## Ir2Ni3La (Cmmm, No. 65)
r²SCAN results
plasma frequency: 3.94 eV
square root of the mean-square Fermi velocity: 3.38 ×10⁵ m/s
ρ·λ: 11.8 ×10⁻¹⁶ Ω m²
lowest free-carrier plasma energy: 3.54 eV
maximum plasma frequency: 4.41 eV
ρλ product along the best axis: 10.2 ×10⁻¹⁶ Ω m²

## Ti6C4Bi (Cmcm, No. 63)
r²SCAN results
plasma frequency: 2.59 eV
square root of the mean-square Fermi velocity: 3.29 ×10⁵ m/s
ρ·λ: 25.5 ×10⁻¹⁶ Ω m²
lowest free-carrier plasma energy: 2.01 eV
maximum plasma frequency: 3.30 eV
ρλ product along the best axis: 15.7 ×10⁻¹⁶ Ω m²

## SnRuTi (Pnma, No. 62)
r²SCAN results
plasma frequency: 3.10 eV
square root of the mean-square Fermi velocity: 3.83 ×10⁵ m/s
ρ·λ: 20.4 ×10⁻¹⁶ Ω m²
lowest free-carrier plasma energy: 2.47 eV
maximum plasma frequency: 3.85 eV
ρλ product along the best axis: 13.4 ×10⁻¹⁶ Ω m²

## ordered LaRh2Sb1.5As0.5 (P-4m2, No. 115)
r²SCAN results
plasma frequency: 3.22 eV
square root of the mean-square Fermi velocity: 3.96 ×10⁵ m/s
ρ·λ: 20.3 ×10⁻¹⁶ Ω m²
lowest free-carrier plasma energy: 1.75 eV
maximum plasma frequency: 3.74 eV
ρλ product along the best axis: 15.5 ×10⁻¹⁶ Ω m²

## AuPd5Ca6 (Immm, No. 71)
r²SCAN results
plasma frequency: 4.37 eV
square root of the mean-square Fermi velocity: 7.69 ×10⁵ m/s
ρ·λ: 21.5 ×10⁻¹⁶ Ω m²
lowest free-carrier plasma energy: 4.33 eV
maximum plasma frequency: 4.41 eV
ρλ product along the best axis: 20.6 ×10⁻¹⁶ Ω m²

## Sn4P3 (R-3m)
r²SCAN results
plasma frequency: 4.65 eV
square root of the mean-square Fermi velocity: 8.58 ×10⁵ m/s
ρ·λ: 20.7 ×10⁻¹⁶ Ω m²
lowest free-carrier plasma energy: 3.60 eV
maximum plasma frequency: 5.10 eV
ρλ product along the best axis: 17.7 ×10⁻¹⁶ Ω m²

## AgSe6I2 (P-1, No. 2)
r²SCAN+rVV10 results
plasma frequency: 1.66 eV
square root of the mean-square Fermi velocity: 2.38 ×10⁵ m/s
ρ·λ: 46.3 ×10⁻¹⁶ Ω m²
lowest free-carrier plasma energy: 0.70 eV
maximum plasma frequency: 2.42 eV
ρλ product along the best axis: 24.1 ×10⁻¹⁶ Ω m²

## Pd2As (Amm2)
r²SCAN results
plasma frequency: 5.19 eV
square root of the mean-square Fermi velocity: 5.63 ×10⁵ m/s
ρ·λ: 11.6 ×10⁻¹⁶ Ω m²
lowest free-carrier plasma energy: 4.35 eV
maximum plasma frequency: 5.95 eV
ρλ product along the best axis: 8.67 ×10⁻¹⁶ Ω m²

## La4GeSb2Se (P2/m)
r²SCAN+rVV10 results
plasma frequency: 1.44 eV
square root of the mean-square Fermi velocity: 4.81 ×10⁵ m/s
ρ·λ: 120 ×10⁻¹⁶ Ω m²
lowest free-carrier plasma energy: 1.39 eV
maximum plasma frequency: 1.49 eV
ρλ product along the best axis: 113 ×10⁻¹⁶ Ω m²

## Ir6RhFe5 (Cmmm, No. 65)
r²SCAN results
plasma frequency: 3.21 eV
square root of the mean-square Fermi velocity: 3.23 ×10⁵ m/s
ρ·λ: 16.9 ×10⁻¹⁶ Ω m²
lowest free-carrier plasma energy: 2.96 eV
maximum plasma frequency: 3.34 eV
ρλ product along the best axis: 15.7 ×10⁻¹⁶ Ω m²

## AlPd8Te2 (C2/m, No. 12)
r²SCAN results
plasma frequency: 3.61 eV
square root of the mean-square Fermi velocity: 4.82 ×10⁵ m/s
ρ·λ: 19.3 ×10⁻¹⁶ Ω m²
lowest free-carrier plasma energy: 3.12 eV
maximum plasma frequency: 3.85 eV
ρλ product along the best axis: 17.2 ×10⁻¹⁶ Ω m²

## CoSn2 (I4/mcm)
r²SCAN results
plasma frequency: 3.66 eV
square root of the mean-square Fermi velocity: 5.52 ×10⁵ m/s
ρ·λ: 21.7 ×10⁻¹⁶ Ω m²
lowest free-carrier plasma energy: 3.65 eV
maximum plasma frequency: 3.68 eV
ρλ product along the best axis: 20.5 ×10⁻¹⁶ Ω m²